Calculated properties

When the reaction O-H* + Mo(cht)(CO)3 → O-Mo(CO)3(cht·H)* (Mo(cht)(CO)3 = tricarbonyl(cycloheptatriene)molybdenum) on amorphous SiO2 with 4.1×10¹⁴ OH/cm² (cell footprint 1.45 nm²) is calculated with ωB97M-V//r2SCAN+rVV10 (remark: r2SCAN+rVV10 missed its lab check on barriers; a lower path may exist; one patch of a glass that a learned potential made; the slab has a lower form), the activation energy from the adsorbed state is 1.19 eV and the apparent activation energy relative to the separated reactants is 0.03 eV.
We ran ωB97M-V//r2SCAN+rVV10 with a CCSD(T) cluster correction on the reaction BCl3(g) + H* → BCl2* + HCl(g) (exchange with a surface group; the two bonds swap partners) at a surface Ge atom next to Ge on H/Si(001)-(2×1) (cell cross-section 2.36 nm² parallel to the surface) (remark: not checked against measurements) and found that its activation barrier relative to the adsorbed state is 1.61 eV, its TS energy vs. separated reactants is 1.30 eV, its ΔE‡_rev (adsorbed products) is 1.04 eV and its overall energy barrier including desorption (largest rise from any state to a later one) is 1.61 eV.
We ran HSE06-D3(BJ)//r2SCAN+rVV10 with a CCSD(T) cluster correction on the etch step (*Si)2SiCl2 + HCl(g) → (*Si)SiCl3 + *SiH (HCl breaking the Si-Si back bond; once the site has reacted with 1 Cl2) on Cl-terminated Si(100)-(2×1), one Cl per dimer atom (simulation cell with a 1.18 nm² cross-section parallel to the surface) (remark: r2SCAN+rVV10 missed its lab check on barriers; includes the strain of a crowded layer) and found that its activation barrier relative to the adsorbed state is 1.93 eV, its E_TS relative to the separated reactants is 1.76 eV, its reverse activation barrier, E_a,rev is 2.91 eV and its E_a,overall (largest rise from any state to a later one) is 1.93 eV.
We ran r2SCAN+rVV10 on the reaction Mo(CO)6 → Mo(CO)5* + CO on amorphous Si3N4 film surface with NH2 and NH site densities of 4.3 and 4.3 nm⁻², respectively (cell footprint 1.16 nm²) (remark: this method missed its lab check on barriers; its edge-sharing tetrahedra may be unusually reactive; one patch of a glass that a learned potential made; the slab has a lower form) and found that its activation energy from the adsorbed state is 1.09 eV and its apparent activation energy relative to the separated reactants is 0.54 eV.